Simulation summary

trigonal NaBaLaCl6 (space group #143), cell parameters taken from NaBaLaBr6
functional: HSE
calculated lowest direct band-gap energy E_dir: 6.033 eV

orthorhombic YCo2Ge2 (space group #69)
functional: PET-OMat-S (machine-learned potential)
cell volume per atom: 16 Å^3/atom

α-tellurium dioxide (space group #92), +2.4% strain along the [100] axis, no transverse cell relaxation
functional: r²SCAN+rVV10
E(ε) − E(0): 1.528 meV atom⁻¹
uniaxial stress σ (positive in tension): 1.401 GPa

BaCd2PtSi (space group I4mm)
functional: r²SCAN+rVV10
electronic DOS in a window of about ±0.2 eV centered on the Fermi energy: 0.395 states/eV per atom

Ca2La4Sn2AsN (space group I4/mmm)
functional: HISS
lowest optical phonon frequency at Γ (imaginary shown as negative): -38.06 cm^-1

enargite-type copper thiophosphate, (001)-plane biaxial strain: +0.8%
functional: GGA-PBEsol
remark: without LO-TO splitting
highest optical phonon frequency at Γ: 484 cm^-1
measured: unstrained Cu3PS4 (Pmn21): highest zone-centre phonon = 539 cm⁻¹ (298 K, A' mode, IR and Raman)

tetragonal RhIr2Mg3 (space group #123)
functional: r²SCAN
remark: without LO-TO splitting
highest optical phonon frequency at Γ: 328 cm^-1

tetragonal SrPdGa3 (space group #107)
functional: PET-OMat-S (machine-learned potential)
formation energy from the elements: -0.6 eV/atom

monoclinic FrAgCu2Te2 (space group #12)
functional: GGA-PBEsol
cell volume per atom: 35 Å^3/atom

monoclinic AgCd2GaSeS3 (space group #8)
functional: r²SCAN
static εr: 9

Ru5Ge (space group P-3m1)
functional: GGA-PBEsol
remark: without LO-TO splitting
highest optical phonon frequency at Γ: 243 cm^-1

CrMoNi8 (space group P4/m)
functional: WC
electronic DOS in a window of about ±0.2 eV centered on the Fermi energy: 1.173 states/eV per atom

tetragonal AgCd2AlSe4 (space group #121)
functional: N12
lowest optical phonon frequency at Γ (imaginary shown as negative): 36.64 cm^-1

trigonal Ga2AlP2As (space group #156)
functional: PET-MAD-S 1.6 (machine-learned potential)
cell volume per atom: 21 Å^3/atom

tetragonal NaBaP (space group #129)
functional: GGA-PBEsol
reciprocal of the direction-averaged inverse hole effective mass: 0.304 m_0
Voigt–Reuss–Hill shear modulus: 19.98 GPa
polycrystalline Young's modulus (Hill): 50.40 GPa
C11: 69.27 GPa
C12: 14.78 GPa

orthorhombic PtNO2F6 (space group #65), external pressure of 1.5 GPa
functional: HSE06+D3(BJ)
cell volume per atom: 13 Å^3/atom